ZnMnCr$_{4}$S$_{8}$ (F$\bar{4}$3m) / r2SCAN / average Bader volume of Zn: 13.6 Å^3 / average Bader volume of Mn: 13.7 Å^3 / average Bader volume of Cr: 9.6 Å^3 / average Bader volume of S: 23.4 Å^3
Rh$_{2}$Pt$_{3}$Sn (Fddd) / r2SCAN / saturation magnetic polarisation J$_{s}$: 0.22 T / spin polarization P at the Fermi energy: -28 %
NiPdCu$_{4}$ (P4/mmm) / r2SCAN / density of electronic states at ε$_{F}$: 0.35 per eV per atom
C$_{14}$H$_{13}$O$_{5}$P (P$\bar{1}$) / r2SCAN+rVV10 / E(VB) − E(VB−1): 0.00 eV